First-principles data

Compound  System  Theory  Remark  Result
clean ruthenium (0001) surface  reaction [CH3O3S]* + HfCp(NMe2)3 → NMe2* + [CH3O3S]Hf(C5H5)(NMe2)2* (HfCp(NMe2)3 = (cyclopentadienyl)tris(dimethylamido)hafnium) at a full inhibitor layer of methanesulfonic acid (bound by MeSO3H → CH3SO3* + ½ H2; 5.7 per nm²), less one molecule per cell,, 10 Pa gas pressure, 1.57 nm² cell  transition-state theory on optB88-vdW//r2SCAN+rVV10  not checked against measurements; from a constrained structure, not a true saddle; the final products' energy is unknown; with estimated vibrations  log10(r$_{net}$ / s⁻¹) per site at 150 °C, competing reactions neglected -30.9; log10(r$_{net}$ / s⁻¹) per site at 250 °C, competing reactions neglected -26.3; log10(r$_{net}$ / s⁻¹) per site at 350 °C, competing reactions neglected -23.2
amorphous InGaZnO4 of low density (5.24 g/cm³)  In atom (bonded to 5 O at 2.07 to 2.24 Å), defect-free, quenched sample 6  HSE06 on r2SCAN geometries  such values missed their lab check, which had only other elements; a learned potential made the glass  ¹¹⁵In quadrupolar coupling constant C_Q 79 MHz
α-cristobalite SiO2(101) with 4.9 single silanols per nm²  Sc atom (bonded to 11 C, and to O of the surface) of intact adsorbed ScCp3, coverage 0.61 per nm²  r2SCAN ΔSCF on r2SCAN+rVV10 geometries  not checked against measurements; partly dissociated, with a bond stretched by over 18%; less sure for a transition metal in a compound  core-level Sc 2p3/2 binding-energy shift (relative to Sc bonded to 15 C in gaseous ScCp3) -0.70 eV; initial-state part of the Sc 2p3/2 shift (relative to Sc bonded to 15 C in gaseous ScCp3) -0.18 eV; final-state (screening) part of the Sc 2p3/2 shift (relative to Sc bonded to 15 C in gaseous ScCp3) -0.52 eV
monoclinic HfO$_2$  Ru$_\text{i}$, charge +2, spin 1, about Ci symmetry, nucleus: Hf with 7 O at 2.04 to 2.21 Å, 2.97 Å from the atom with the most spin, mean of 2 alike  r2SCAN on HSE06 geometries  hardly checked against measurements for such a metal; the ground state is unsure; the isotropic part lacks core polarization  ¹⁷⁷Hf isotropic hyperfine parameter a$_{iso}$ 3.83 MHz; axial part (A∥ − A$_{iso}$)/2 of the ¹⁷⁷Hf hyperfine tensor -0.18 MHz
Si  Tl$_\text{Si}$, charge 0, spin 1/2, about C3v symmetry, nucleus: Si with 3 Si at 2.32 to 2.35 Å and 1 Tl at 2.53 Å, 4.14 Å from the atom with the most spin, mean of 3 alike  r2SCAN on HSE06 geometries  probably depends on the cell's size; the isotropic part lacks core polarization  ²⁹Si isotropic hf coupling (A$_{xx}$ + A$_{yy}$ + A$_{zz}$)/3 -0.27 MHz; axial spin-dipolar term b of the ²⁹Si A-tensor (A∥ = a$_{iso}$ + 2b) -3.07 MHz
α-Al$_2$O$_3$  (H$_\text{i}$–Ge$_\text{Al}$) defect complex, charge -2, C3 symmetry, local vibrational mode: the highest of 2, mainly a stretch of Ge-H  RPBE at r2SCAN's lattice  rough, as the stretch pulls hard on its neighbours  harmonic vibrational wavenumber 2341 1/cm
Si$_{0.5}$Ge$_{0.5}$(100)-(2×1):H with one H per dimer atom  F atom (in C4F6; bonded to C; F-C 1.34 Å; one of 3 alike) of reacted hexafluorobutadiene (inserted into a surface Ge-Si bond), adsorption density 0.82 nm⁻²  HSE06 ΔSCF on r2SCAN+rVV10 geometries  not checked against measurements; one random arrangement of the alloy; other products may be lower  F 1s binding energy shift vs. C-bonded F in gaseous C$_4$F$_6$ (F–C bond length 1.35 Å) -1.79 eV
H$_2$(a) → 2 H(a) over Mo(321) predosed with Si to 16.2 atoms/nm²  surface cell area 1.11 nm²  rev-vdW-DF2  this method missed its lab check on clean surfaces' barriers  activation barrier relative to the adsorbed reactant 0.71 eV; reverse E$_a$ relative to isolated adsorbed products 0.97 eV; energy of the activated complex relative to the reactant in the gas phase 0.63 eV
monoclinic (P21/c) ZrO2 with Mg on 3.12% of the cation sites and compensating vacancies on 1.56% of the O sites  clamped to the polar phase's (111) plane at 0% biaxial strain, in its own lowest orientation, one quasi-random Zr31MgO63 cell  r²SCAN  not checked against measurements; the monoclinic phase is strongly distorted  orientationally averaged static dielectric constant, clamped cell 26.9; out-of-plane static dielectric constant at constant strain, long axis about 55° and twofold axis about 55° off the film normal, the normal lying in its acute angle 23.7; average high-frequency dielectric constant ε$_∞$ 4.78; lowest principal low-frequency permittivity at constant strain, electronic plus ionic 17.4; intermediate principal static dielectric constant at constant strain 25.2; largest principal low-frequency dielectric constant, clamped (fixed strain) 37.9
dissociative electron ionisation of an isolated SnH$_2$(OH$_2$) molecule into SnH(OH$_2$)⁺, atomic hydrogen and 2 outgoing electrons  -  ωB97M-V//ωB97X-D3(BJ)  not checked against measurements  0 K thermochemical limit for the reaction 8.94 eV